Calculated properties

formula  symmetry  case  theory  result
Mn(SeO3)2 (manganese(IV) selenite)  P2_1/c, no. 14  (001) surface plane, terminated by half a layer of Mn over O  r2SCAN+U  moment within spheres of topmost atoms (Mn) 3.22 μB
CaWF5 (11-2)  C2/c, no. 15  terminated by 2 F over F  r2SCAN+U  moment within spheres of topmost atoms (W) 1.39 μB
FeNi8  I4/mmm  (110) surface, ending in 3 Ni over FeNi2  DFT (r2SCAN)  moment within spheres of topmost atoms (Ni) 0.85 μB; moment within spheres of topmost atoms (Fe) 3.08 μB
scheelite gadolinium vanadate (001)  -  terminated by 2 O over GdV  DFT (r2SCAN)  moment within spheres of topmost atoms (Gd) 6.86 μB
HfVGe  I4/mmm  (001) surface, ending in Hf over Ge  DFT (r2SCAN)  moment within spheres of topmost atoms (V) 0.86 μB
SnMoF5 (010)  C2/c, no. 15  terminated by Sn over 2 F, F, 2 F and 2 Mo  r2SCAN+U  moment within spheres of topmost atoms (Mo) 1.69 μB
Ti8Al (110)  I4/mmm, no. 139  terminated by 3 Ti over Ti2Al  DFT (r2SCAN)  moment within spheres of topmost atoms (Ti) 0.68 μB
MnSb2O4  P42/mbc  (210) surface, ending in half a plane of Mn over SbO2  r2SCAN+U  moment within spheres of topmost atoms (Mn) 3.87 μB
orthorhombic yttrium chromite (001)  -  terminated by 2 O over O  r2SCAN+U  moment within spheres of topmost atoms (Cr) 2.28 μB
Sc5Rh (20-1)  C2/m, no. 12  terminated by half a layer of Sc over Sc and Sc  DFT (r2SCAN)  moment within spheres of topmost atoms (Sc) 0.39 μB
CsGdS2 (0001)  R-3m, no. 166  terminated by half a layer of Cs over S  r2SCAN+rVV10  moment within spheres of topmost atoms (Gd) 6.96 μB
gamma-manganese sulfide (11-20)  P6_3mc, no. 186  terminated by MnS over MnS  DFT (r2SCAN)  moment within spheres of topmost atoms (Mn) 4.06 μB
CoCrO4 (cobalt chromate)  Cmcm, no. 63  (112) surface plane, terminated by O over O, O and CrO  r2SCAN+U  moment within spheres of topmost atoms (Co) 2.50 μB
Ni4Nb2O9  Pbcn  (001) surface, ending in half a plane of Ni over O  r2SCAN+U  moment within spheres of topmost atoms (Ni) 1.55 μB
Cr3Al4 (103)  I4/mmm, no. 139  terminated by half a layer of Cr over Cr and Al  DFT (r2SCAN)  moment within spheres of topmost atoms (Cr) 3.71 μB
RbVF4·2H2O (11-1)  C2/c, no. 15  terminated by Rb over H  r2SCAN+U  moment within spheres of topmost atoms (V) 1.50 μB